Calculated properties

Within r2SCAN+rVV10, tetragonal Br5 Cl2 Cs3 Ge2 [I4/mmm] is found to have a conduction-band density-of-states effective mass of 0.87 m₀, a CB effective density of states at 300 K of 2e+19 cm⁻³, a splitting between the lowest and second-lowest conduction bands of 0.00 eV, an effective hole mass of 0.14 m₀, a density-of-states mass md* for holes of 0.42 m₀ and a hole effective density of states (Nv) at 300 K of 6.7e+18 cm⁻³.
Within r2SCAN+rVV10, tetragonal Cs3 H4 Rb1 [I4/mmm] is found to have an average net Bader charge per Cs atom of 0.76 e, an average net Bader charge per Rb atom of 0.79 e and an average net Bader charge per H atom of -0.76 e.
tetragonal Cu2 Mn1 Ni1 [P4/mmm] was studied in r²SCAN, where its main component Vzz of the EFG tensor at Mn equals 1.63 ×10²¹ V/m², its EFG asymmetry parameter η at the Mn site equals 0.00, its absolute value of the nuclear quadrupole coupling constant of manganese equals 13.0 MHz, its highest nuclear quadrupole resonance frequency of manganese equals 3.90 MHz, its main component Vzz of the EFG tensor at Ni equals -1.30 ×10²¹ V/m² and its EFG asymmetry parameter η at the Ni site equals 0.00.
monoclinic Mo1 Nb2 S6 [C2/m] was studied in r2SCAN+rVV10, where its electron occupation of the 4d subshell per molybdenum atom equals 5.2, its DOS-weighted average of E − EF over occupied Mo 4d states equals -3.05 eV, its electron occupation of the 4d subshell per niobium atom equals 3.9, its electron occupation of the 3p subshell per sulfur atom equals 4.4 and its DOS-weighted average of E − EF over occupied S 3p states equals -3.35 eV.
tetragonal Ag1 Ba1 Cu1 Sb2 [P4/nmm] was studied in r2SCAN+rVV10, where its shear modulus G equals 28.5 GPa, its tensile modulus equals 74.4 GPa, its Poisson coefficient equals 0.31, its volumetric mass density equals 7.40 g/cm³, its bulk modulus (K) equals 63.9 GPa and its universal anisotropy equals 0.34.
Within r2SCAN+rVV10, monoclinic Cd1 Cl2 F1 Tl1 [P2₁/m] is found to have a mean atomic volume of 24.2 Å³ per atom.
monoclinic B2 F9 O6 Tm5 [C2/c] was studied in r²SCAN, where its conduction-band density-of-states effective mass equals 0.90 m₀, its CB effective density of states at 300 K equals 2.1e+19 cm⁻³, its splitting between the lowest and second-lowest conduction bands equals 0.43 eV, its effective hole mass equals 6.6 m₀, its density-of-states mass md* for holes equals 12 m₀ and its hole effective density of states (Nv) at 300 K equals 1e+21 cm⁻³.
orthorhombic Ge8 Ru1 Y4 [Pmm2] was studied in r²SCAN, where its electron occupation of the 4p subshell per germanium atom equals 2.7 and its DOS-weighted average of E − EF over occupied Ge 4p states equals -2.77 eV.
Within r²SCAN, hexagonal H1 Pb1 Y1 [P6̄m2] is found to have a formation enthalpy of -0.66 eV per atom.
Within r2SCAN+rVV10, Rb3SbCl6 [P21/c] is found to have an occupied Cl 3p band center relative to the valence band maximum of -2.07 eV.
Within r²SCAN, cubic Fe1 Mn2 Si1 [F4̄3m] is found to have a CIE L* of 78, an a* coordinate in CIELAB color space of -2, a CIELAB yellow-blue coordinate b* of 3 and a C* of 4.
Within r2SCAN+rVV10, the 121Sb Mössbauer effect in monoclinic La3 O1 P1 Sb1 [P2₁/m] is found to have a δIS (Sb, rel. to InSb) of 1.19 mm/s, an electric quadrupole interaction parameter eQV_zz for antimony of -2.85 mm/s, a main component Vzz of the EFG tensor at Sb of 6.50 ×10²¹ V/m² and an EFG asymmetry parameter η at the Sb site of 0.06.